Computed values

Compound & Symmetry & Case & Theory & Remark & Result \\
\hline
Ti5Si3 & P63/mcm & Co on Ti's site, the lowest of the inequivalent sites, rich limits set by the pure elements or spontaneous vacancies, ignoring other compounds & DFT (r2SCAN) & not checked against measurements & Co impurity formation energy in the Ti-rich limit, referenced to bulk Co 0.98 eV; Co impurity formation energy in the Si-rich limit, referenced to bulk Co -0.32 eV \\
a-Si$_{4}$O$_{5}$N$_{2}$ & - & one HCl molecule, at one cell's lowest site, centred 3.09 Å from the nearest atom of the undisturbed glass, closest contact H to O 1.89 Å & rev-vdW-DF2 on r2SCAN+rVV10 geometries & not checked against measurements; a learned potential made the glass; for the intact gas, which may also react with the glass & dissolution energy (referenced to the free gas, negative if favorable) -0.44 eV \\
extra K atom in amorphous sp²-bonded BN & - & charge +1, Fermi level at mid-gap, mean over cells' lowest sites & DFT (r2SCAN) & not checked against measurements; the glass is a bond-switching model; the guest binds to a flaw of the glass in some cells; the glass settled further in some cells & solution energy with respect to elemental bulk K -2.01 eV; solution energy relative to a free K atom -2.86 eV \\
NiAl & Pm-3m, #221 & one N atom captured by the Ni monovacancy, N next to 1 Ni and 4 Al, including the vacancy's formation, N taken from N2 gas, removed Ni referred to the pure element & RPBE on rescaled r2SCAN geometries & not checked against measurements & solution energy without ZPE correction 1.95 eV; dissolution energy with r2SCAN zero-point correction 1.98 eV \\
organosilica glass (SiCOH) with Si:CH3 = 3:2 (model composition Si$_{27}$C$_{18}$O$_{45}$H$_{54}$) & - & one Ne atom, at one cell's lowest site, centred 2.87 Å from the nearest atom of the undisturbed glass, closest contact Ne to H 2.90 Å & r2SCAN+rVV10 & not checked against measurements; the glass is a bond-switching model & dissolution energy (referenced to the free gas, negative if favorable) -0.15 eV; E$_{sol}$(with ZPE) − E$_{sol}$(without ZPE) 0.01 eV \\
TiAl$_{3}$ & I4/mmm, #139 & substitutional Pd impurity at the Ti site (Pd$_\text{Ti}$), rich limits set by the pure elements or spontaneous vacancies, ignoring other compounds & optB86b-vdW on r2SCAN geometries & not checked against measurements & Pd impurity formation energy in the Ti-rich limit, referenced to bulk Pd 0.34 eV; Pd impurity formation energy in the Al-rich limit, referenced to bulk Pd -1.27 eV \\
RuSi & Pm-3m, #221 & one S atom captured by the Si monovacancy, S next to 8 Ru and 5 Si, including the vacancy's formation, S taken from H2S with release of H2, removed Si referred to the pure element & RPBE on rescaled r2SCAN geometries & not checked against measurements & solution energy without ZPE correction 2.78 eV; dissolution energy with r2SCAN zero-point correction 2.69 eV \\
Mo$_{2}$C & Pbcn, #60 & substitutional Ru impurity at the Mo site (Ru$_\text{Mo}$) & DFT (r2SCAN) & not checked against measurements & defect formation energy of dissolved Ru, chemical potentials fixed by bulk Ru and bulk Mo 0.83 eV \\
interstitial Zn in amorphous Al$_{2}$O$_{3}$ & - & charge +1, Fermi level at mid-gap, mean over cells' lowest sites & HSE06 on r2SCAN geometries & not checked against measurements; a learned potential made the glass & solution energy relative to a free Zn atom 0.23 eV \\
Cu interstitial in hydrogenated amorphous silicon (a-Si:H, 10 at.% H) & - & charge 0, mean over cells' lowest sites & HSE06 on r2SCAN geometries & not checked against measurements; a learned potential made the glass; charge or spin leaves the guest in some cells; the glass settled further in some cells & solution energy relative to a free Cu atom -2.87 eV \\
interstitial Ir in amorphous Ni$_{55}$W$_{45}$ & - & relaxed from the largest voids, mean over sites & PBEsol on r2SCAN geometries & not checked against measurements; a learned potential made the glass & solution energy with respect to elemental bulk Ir -0.37 eV; solution energy at the transition state of the lowest-barrier hop (bulk Ir reference) 1.93 eV \\
Ru$_{2}$Al$_{3}$ & I4/mmm, #139 & one N atom captured by the Ru monovacancy, N next to 5 Al, including the vacancy's formation, N taken from N2 gas, removed Ru referred to the pure element & RPBE on rescaled r2SCAN geometries & not checked against measurements & solution energy without ZPE correction 2.11 eV; dissolution energy with r2SCAN zero-point correction 2.14 eV \\